{"formula": "alpha-quartz SiO2", "sg": "P3221", "case": "interstitial Au, net spin 1 μB at charge 0 and 0 μB at charge -1, in a metastable form at charge 0", "xc": "DFT-r2SCAN", "remark": "one charge is never the lowest (negative U)", "mass-weighted structural difference ΔQ = (Σ mi ΔR_i²)^½ between charge states 0 and -1 [amu^½ Å]": 2.82, "largest atomic displacement between the 0 and -1 charge states [Å]": 0.22}